DFT results

## CdF4Nd4S5 in P4/nmm, No. 129
DFT (r2SCAN) results
remark: 4f levels left out
calculated minimum vertical gap between the valence and conduction bands: 1.50 eV

## BaNa4O3 in C2/m, No. 12
DFT (r2SCAN) results
calculated minimum vertical gap between the valence and conduction bands: 2.85 eV

## ZnSb2O4 in P42/mbc
hybrid DFT (HSE06) results
calculated minimum vertical gap between the valence and conduction bands: 3.65 eV

## F3TlZn in Pm-3m, No. 221
DFT (r2SCAN) results
calculated minimum vertical gap between the valence and conduction bands: 4.50 eV

## Bi2FO4Y in R-3m, No. 166
HSE06+D3 results
calculated minimum vertical gap between the valence and conduction bands: 4.32 eV
ρ: 8.43 g/cm³
decomposition energy ΔEd (compound minus competing phases): 14 meV per atom

## CaCl5Cs3 in I4/mcm, No. 140
hybrid DFT (HSE06) results
calculated minimum vertical gap between the valence and conduction bands: 5.51 eV

## MgAlH5 in C2221
hybrid DFT (HSE06) results
calculated minimum vertical gap between the valence and conduction bands: 4.62 eV

## Cd4Se6Si in Cc, No. 9
hybrid DFT (HSE06) results
calculated minimum vertical gap between the valence and conduction bands: 1.79 eV
lab value: band gap = 1.74 eV (single crystal, direct, photocurrent quantum yield spectra)

## O2ScTeY in Cmmm, No. 65
hybrid DFT (HSE06) results
calculated minimum vertical gap between the valence and conduction bands: 1.63 eV
ρ: 5.50 g/cm³
decomposition energy ΔEd (compound minus competing phases): 49 meV per atom

## PPdRa in P2_1/c, No. 14
DFT (PBEsol) results
calculated minimum vertical gap between the valence and conduction bands: 0.39 eV

## TaSe2I2 in P-1
HSE06+D3 results
calculated minimum vertical gap between the valence and conduction bands: 1.66 eV
ρ: 7.04 g/cm³
decomposition energy ΔEd (compound minus competing phases): 16 meV per atom

## reidite (zirconium(IV) silicate) in I4_1/a, No. 88
hybrid DFT (HSE06) results
calculated minimum vertical gap between the valence and conduction bands: 6.08 eV

## wurtzite gallium mononitride in P6_3mc, No. 186
hybrid DFT (HSE06) results
calculated minimum vertical gap between the valence and conduction bands: 3.20 eV
lab value: band gap = 3.4 eV (wurtzite, at Γ)

## F8RhSb in C2/m, No. 12
hybrid DFT (HSE06) results
calculated minimum vertical gap between the valence and conduction bands: 3.11 eV

## praseodymium pentaphosphide in P2_1/m, No. 11
hybrid DFT (HSE06) results
remark: 4f levels left out
calculated minimum vertical gap between the valence and conduction bands: 1.43 eV

## vanadium(II) sulfide in Pmmn, No. 59
r2SCAN+rVV10 results
calculated minimum vertical gap between the valence and conduction bands: 0.91 eV

## BrCl4CsSn2 in I4/mcm, No. 140
hybrid DFT (HSE06) results
calculated minimum vertical gap between the valence and conduction bands: 3.49 eV

## CO5Sr3 in Pnma, No. 62, without spin polarization
DFT (r2SCAN) results
calculated minimum vertical gap between the valence and conduction bands: 5.01 eV

## Cl7FIrPt in C2, No. 5
hybrid DFT (HSE06) results
calculated minimum vertical gap between the valence and conduction bands: 2.60 eV

## Be2MgN2 in P-3m1, No. 164
hybrid DFT (HSE06) results
calculated minimum vertical gap between the valence and conduction bands: 6.60 eV

## S2TeTm2 in Immm, No. 71
hybrid DFT (HSE06) results
remark: 4f levels left out
calculated minimum vertical gap between the valence and conduction bands: 2.83 eV

## LuNaO2 in C2/m, No. 12
hybrid DFT (HSE06) results
calculated minimum vertical gap between the valence and conduction bands: 5.65 eV

## MgN2Ti in R-3m, No. 166
hybrid DFT (HSE06) results
calculated minimum vertical gap between the valence and conduction bands: 2.57 eV

## LaAlF6 in C2/m
hybrid DFT (HSE06) results
calculated minimum vertical gap between the valence and conduction bands: 8.49 eV